When BaNi2Al2 (space group C2/m) is calculated with HSE06 (remark: doubtful: it includes the strain energy of another functional's geometry), the formation energy is -0.3 eV/atom.
When Cu2SiS3 (space group Imm2) is calculated with LDA, the formation energy is -0.6 eV/atom.
When Nb8Tl (space group Fmmm) is calculated with HSE06, the formation energy is 0.1 eV/atom.
We ran MACE-MPA-0 (machine-learned potential) on Pb3Se2Te (space group P21/m) and found that its formation energy is -0.5 eV/atom.
When RuPtCuAl3 (space group Amm2) is calculated with r2SCAN+SOC, the formation energy is -0.6 eV/atom.
We ran PBEsol+SOC on Ca2ThTe2S2 (space group Cmmm) (remark: doubtful: it includes the strain energy of another functional's geometry) and found that its formation energy is -1.7 eV/atom.
We ran r2SCAN+D3(BJ)-ATM on V4AlC2P (space group P-6m2) and found that its formation energy is -0.7 eV/atom.
When Ta3InC (space group Cmcm) is calculated with r2SCAN, the formation energy is -0.3 eV/atom.
We ran BLYP on Pb3Ge2Se2Te3 (space group R3m) (remark: doubtful: it includes the strain energy of another functional's geometry) and found that its formation energy is -0.4 eV/atom.
When Mg2CdSe2Te (space group Cmc21) is calculated with r2SCAN-L, the formation energy is -1.1 eV/atom.
We ran r2SCAN+D3(BJ) on ullmannite-type IrBiS and found that its formation energy is -0.4 eV/atom.
When Ba3InO (space group Pm-3m) is calculated with r2SCAN, the formation energy is -1.4 eV/atom.
When Pb2Sn2TeSSe2 (space group Pm) is calculated with LDA (remark: doubtful: it includes the strain energy of another functional's geometry), the formation energy is -0.4 eV/atom.
We ran BEEF-vdW on Pb4SSe2Te (space group P2/m) and found that its formation energy is -0.5 eV/atom.
When Hf3BN (space group R3m) is calculated with LDA, the formation energy is -1.1 eV/atom.
We ran AM05 on Ba4Zn (space group I4/mmm) and found that its formation energy is 0.1 eV/atom.
When Na2Pt (space group Fm-3m) is calculated with LDA, the formation energy is 0.2 eV/atom.
When AgAl3Bi2Te2 (space group P-4m2) is calculated with PET-MAD-S 1.6 (machine-learned potential), the formation energy is -0.2 eV/atom.
We ran LDA on ScAgCuAl (space group F-43m) and found that its formation energy is -0.4 eV/atom.
We ran MACE-MPA-0 (machine-learned potential) on CaSnN2O8 (space group C2/m) and found that its formation energy is -1.0 eV/atom.
We ran r2SCAN on Ba2Cu2ZnO2Se2 (space group I4/mmm) and found that its formation energy is -1.6 eV/atom.
When FeGa2 (space group Fddd) is calculated with PBEsol, the formation energy is -0.2 eV/atom.
When Ge2S3Se (space group Pm) is calculated with r2SCAN+rVV10, the formation energy is -0.3 eV/atom.
When CaCo2SiP (space group I4mm) is calculated with r2SCAN, the formation energy is -0.7 eV/atom.
We ran rVV10 on KLi2As (space group Pmmn) and found that its formation energy is -0.6 eV/atom.
When ZnC4H4Se3S (space group P1) is calculated with PBEsol, the formation energy is 0.0 eV/atom.
When TaIr (space group Cmcm) is calculated with BEEF-vdW, the formation energy is -0.6 eV/atom.
When Hg2GeSiBi4 (space group I-4) is calculated with SCAN+rVV10 (remark: doubtful: it includes the strain energy of another functional's geometry), the formation energy is 0.2 eV/atom.
We ran BEEF-vdW on In3B2As5 (space group Imm2) and found that its formation energy is 0.1 eV/atom.
We ran PET-MAD-S 1.6 (machine-learned potential) on CsScS2 (space group R-3m) and found that its formation energy is -2.0 eV/atom.
When In5NP3As (space group Imm2) is calculated with r2SCAN, the formation energy is -0.2 eV/atom.
When Li2YInSeS3 (space group Pm) is calculated with PET-OMat-S+D3(BJ) (machine-learned potential), the formation energy is -1.5 eV/atom.